HSE06 on r2SCAN geometries run on InGaZnO4 with an amorphous structure, H atom (of a hydroxyl; nearest O at 0.992 and 1.67 Å; its O has Ga at 1.88 Å (which has 4 O), In at 2.23 Å (6 O)) at interstitial H (charge +1; as a hydroxyl; nearest metals Ga at 2.5 Å, Ga at 2.5 Å, In at 2.8 Å, In at 2.8 Å and Ga at 3.2 Å) (remark: such values missed their lab check, which had only other elements; a learned potential made the glass; includes a lasting rearrangement of the glass) finished: C_Q (e²qQ/h) of ²H = 0.209 MHz, EFG tensor asymmetry = 0.09
hybrid DFT (HSE06) run on interstitial O near the interface of Al2SiO5 on GaN(0001), 0.4 Å into the amorphous Al2SiO5 from interface 2, the N face, (000-1), of GaN against Al2SiO5, bonded to 1 H + 1 N at charge 0, bonded to 2 Al at charge -2 (remark: one site in one model; a metastable level; includes a wider rearrangement of the stack; the defect moves or rebonds away from this site; this method missed its lab check; includes rebonding) finished: ΔQ (0/-1) = 16.7 amu^½ Å
rev-vdW-DF2 run on a 2-atom Sb cluster on bare wurtzite ZnO(10-10), lowest form found, unreacted with the surface (remark: the same calculation in r2SCAN+rVV10 missed its lab check) finished: energy gain per atom on clustering of isolated adatoms (positive if clustering is favorable) = 0.82 eV, energy cost of splitting off one atom as an isolated adatom = 1.64 eV, average binding energy per atom of the supported cluster, free-atom reference (positive = bound) = 2.74 eV
rev-vdW-DF2//r2SCAN+rVV10 run on bare Al(111), reaction C5H5* → C5H4* + H* (ligand's decomposition on a metal; following CpH → C5H5* + H), 1.10 nm² cell (remark: a lower path may exist) finished: E_act = 2.01 eV, ΔE‡_rev = 1.12 eV
DFT (PBEsol) run on a single Zn adatom at an A step (with a square microfacet) of Au(111) finished: E(step foot) − E(terrace) = -0.715 eV
r2SCAN+rVV10 run on bilayer of α-In2Se3-type Al2Te3 (fourfold side down) on α-In2Se3-type Al2Te3 (fourfold side up) with its upper layer shifted 5/12 of the cell's long diagonal from AcBbA AcCbA stacking, sites lettered from the bottom, anions in capitals, AcBbA BaAcB is at 1/3 (remark: not checked against measurements) finished: energy relative to AcBbA BaAcB stacking = 8.68 meV per unit cell, interlayer distance between facing atomic planes = 3.698 Å
rev-vdW-DF2 run on the reaction Ni(CH3C(O)CHC(CH2)O)(acac)* → Ni(acac)* + CH3C(O)CHC(CH2)O* on Al-terminated NiAl(100), acac: acetylacetonate (remark: this method puts whole depositions too far uphill) finished: reaction energy with each species adsorbed separately = -1.13 eV
PBEsol on rescaled r2SCAN geometries run on Ru (space group #194), brittle cleavage along a (0001) sheet of Zr solutes occupying Ru lattice sites, 3.95 Zr atoms/nm² (1 per 4 primitive surface cells), charge-neutral supercell, cleaved between atomic layers 2.13 Å apart (remark: not checked against measurements) finished: ideal work of separation to form two relaxed surfaces = 5.44 J/m^2
r2SCAN+rVV10 on r2SCAN geometries run on an extra Rh atom in amorphous TeO2, charge +1, Fermi level at mid-gap, mean over cells' lowest sites (remark: not checked against measurements; a learned potential made the glass) finished: formation energy in the Rh-rich limit (bulk Rh reference) = 0.86 eV, solution energy (atomic Rh reference) = -4.92 eV
HSE06 ΔSCF on r2SCAN+rVV10 geometries run on clean α-Al2O3(1-102), N atom (bonded to 2 H and C, and to Al of the surface; donating an H bond to O) of intact adsorbed aniline, θ = 0.82 nm⁻² finished: N 1s BE (vs. E_vac of the adsorbate-free surface, one-point calibration to experiment) = 405.89 eV
LAK on r2SCAN geometries run on F-43m InAs containing 2.8×10²⁰ cm⁻³ of Tl_In defects (1.56% of In sites), non-SOC calculation, ordered array of charge-neutral dopants, undoped r2SCAN+rVV10 cell parameters (remark: not checked against measurements) finished: VBM shift upon doping, with host-core alignment = 0.009 eV, remaining spectral weight at the top of the valence band = 100 %, Tl-projected weight of the valence-band edge = 0.6 %, doping-induced conduction band edge shift (aligned at the host cores) = -0.025 eV, spectral weight retained by the conduction band edge = 99 %, Tl-projected weight of the conduction-band edge = 1.6 %
DFT (PBEsol) run on amorphous SiO2 surface model (OH coverage = 4.1 nm⁻²), band of the bend of OH bonded to Si (the higher in wavenumber of 2 such; one mode per cell) at the reacting site after the step O-H* + O-Hf(OH)3* → (O)2Hf(OH)2* + H2O (earlier: HfCl4 binds at O-H and loses Cl as HCl, then H2O replaces the grafted group's Cl with OH, releasing HCl (three times)), in-plane cell area of 1.5 nm² (remark: not checked against measurements; one small patch, and a learned potential made the glass; the product may have lower forms; rough, from few k-points) finished: IIR per cell (in-plane, x + y) = 98 km/mol
HISS run on cubic In2O3, Co_{In} defect, In site with O coordination number 6 and average bond distance 2.18 Å, supercell moment 3 μB for charge +1, 4 μB for charge 0, metastable atomic arrangement for charge +1 (remark: such barriers missed their lab check, and real ones can be far lower) finished: classical barrier to electron trapping by the defect in charge state +1, from configuration-coordinate curves = 0.46 eV, Marcus-theory energy barrier to electron capture, initial charge +1 = 1.02 eV
LAK on r2SCAN geometries run on amorphous In-Ga-Zn oxide (In:Ga:Zn = 5:1:6), Zn atom (bonded to 4 O; 2.41 Å from the defect) at interstitial H (charge -1; as a hydroxyl; nearest metals Zn at 2.4 Å, Zn at 2.4 Å, Zn at 2.4 Å, Ga at 2.6 Å and In at 2.7 Å) (remark: such values missed their lab check; a learned potential made the glass; it may ionize in a larger cell; metals trap two of the electrons, and in HSE06 such forms are almost never as stable as charge +1; includes a lasting rearrangement of the glass) finished: electric quadrupole interaction constant C_Q(⁶⁷Zn) = -17.0 MHz
r2SCAN+rVV10 on r2SCAN geometries run on (111) face of silicon with one hydrogen atom bonded to each outermost atom, one impact of a neutral 25 eV Ar atom, impinging along the normal, aimed 0.1 Å from the highest Si, with the line 0.10 Å from an H atom 1.5 Å over the top and 0.10 Å from an Si atom in the top level, surface at 0 K, at maximum projectile force (remark: not checked against measurements; one trajectory, not a mean) finished: E_pot − E_pot(slab at rest, projectile at ∞) = 7.37 eV
RPBE//rev-vdW-DF2 run on reaction CH3OH* → CH3* + OH* on Ir(111) precovered with 1.9 (MeCp) per nm², in-plane cell area 1.61 nm² (remark: not checked against measurements) finished: reaction energy with each species adsorbed separately = 0.14 eV